crystal & space group & method & result & expt. \\
\hline
ZrNb2C2 & C2/c & r2SCAN meta-GGA & ρ 7.20 g/cm^3; decomposition energy ΔE$_{d}$ (compound minus competing phases) 71 meV atom⁻¹; cohesive energy E$_{c}$ 7.44 eV atom⁻¹; DOS(E$_{F}$) 0.46 per eV per atom & - \\
NaCl-type LaO & - & r2SCAN meta-GGA & ρ 7.54 g/cm^3; decomposition energy ΔE$_{d}$ (compound minus competing phases) 13 meV atom⁻¹; cohesive energy E$_{c}$ 6.44 eV atom⁻¹; DOS(E$_{F}$) 0.52 per eV per atom & - \\
CdGa2O4 & Imma & r2SCAN meta-GGA & ρ 6.60 g/cm^3; cohesive energy E$_{c}$ 4.33 eV atom⁻¹ & CdGa2O4 (spinel, Fd-3m): density 6.62 g/cm³ (X-ray density) \\
orthorhombic CeVO$_{3}$ & - & r2SCAN meta-GGA & ρ 6.68 g/cm^3; decomposition energy ΔE$_{d}$ (compound minus competing phases) -60 meV atom⁻¹; cohesive energy E$_{c}$ 6.68 eV atom⁻¹ & density 6.69 g/cm³ (perovskite, from unit-cell volume) \\
Zr$_{2}$Nb & P4/nmm & r2SCAN meta-GGA & ρ 7.08 g/cm^3; decomposition energy ΔE$_{d}$ (compound minus competing phases) 65 meV atom⁻¹; cohesive energy E$_{c}$ 5.87 eV atom⁻¹; DOS(E$_{F}$) 1.40 per eV per atom & - \\
Co$_{3}$Sn$_{7}$ & Im-3m & r2SCAN meta-GGA & ρ 8.69 g/cm^3; decomposition energy ΔE$_{d}$ (compound minus competing phases) 123 meV atom⁻¹; cohesive energy E$_{c}$ 3.58 eV atom⁻¹; DOS(E$_{F}$) 0.32 per eV per atom & - \\
Sc$_{2}$(SeO$_{3}$)(SeO$_{4}$)(TeO$_{3}$) & P2$_{1}$/c & r²SCAN+rVV10 & ρ 4.11 g/cm^3; decomposition energy ΔE$_{d}$ (compound minus competing phases) 32 meV atom⁻¹; cohesive energy E$_{c}$ 4.92 eV atom⁻¹ & - \\
LaBi$_{3}$S$_{6}$ & P2$_{1}$/m & r²SCAN+rVV10 & ρ 6.13 g/cm^3; decomposition energy ΔE$_{d}$ (compound minus competing phases) 3 meV atom⁻¹; cohesive energy E$_{c}$ 4.01 eV atom⁻¹ & - \\
orthorhombic MgGaVO4 & Imma & r²SCAN+U & ρ 4.68 g/cm^3; decomposition energy ΔE$_{d}$ (compound minus competing phases) 35 meV atom⁻¹ & - \\
Ho$_{6}$Mn$_{23}$ & Fm-3m & r2SCAN meta-GGA & ρ 7.32 g/cm^3; decomposition energy ΔE$_{d}$ (compound minus competing phases) -35 meV atom⁻¹; DOS(E$_{F}$) 0.42 per eV per atom & - \\
half-Heusler MgCuSb & - & r²SCAN+rVV10 & ρ 5.95 g/cm^3; decomposition energy ΔE$_{d}$ (compound minus competing phases) -55 meV atom⁻¹; cohesive energy E$_{c}$ 3.24 eV atom⁻¹; DOS(E$_{F}$) 0.11 per eV per atom & - \\
tetragonal Fe$_{3}$B & I-4 & r2SCAN meta-GGA & ρ 7.50 g/cm^3; decomposition energy ΔE$_{d}$ (compound minus competing phases) 38 meV atom⁻¹; cohesive energy E$_{c}$ 5.19 eV atom⁻¹; DOS(E$_{F}$) 0.50 per eV per atom & density 7.3 g/cm³ (tetragonal) \\
Fe$_{13}$Ge$_{2}$ & C2/m & r2SCAN meta-GGA & ρ 8.10 g/cm^3; decomposition energy ΔE$_{d}$ (compound minus competing phases) -1 meV atom⁻¹; cohesive energy E$_{c}$ 4.62 eV atom⁻¹; DOS(E$_{F}$) 0.48 per eV per atom & - \\
Fe$_{3}$Ga$_{3}$Si$_{2}$ & P-1 & r2SCAN meta-GGA & ρ 7.01 g/cm^3; decomposition energy ΔE$_{d}$ (compound minus competing phases) 154 meV atom⁻¹; cohesive energy E$_{c}$ 4.02 eV atom⁻¹; DOS(E$_{F}$) 0.32 per eV per atom & - \\
Sc4H7 & P-43m & r2SCAN meta-GGA & ρ 2.87 g/cm^3; decomposition energy ΔE$_{d}$ (compound minus competing phases) 11 meV atom⁻¹; cohesive energy E$_{c}$ 3.65 eV atom⁻¹; DOS(E$_{F}$) 0.19 per eV per atom & - \\
kagome Fe$_{3}$Sn$_{2}$ & R-3m & r2SCAN meta-GGA & ρ 8.19 g/cm^3; decomposition energy ΔE$_{d}$ (compound minus competing phases) 70 meV atom⁻¹; cohesive energy E$_{c}$ 4.03 eV atom⁻¹; DOS(E$_{F}$) 0.53 per eV per atom & - \\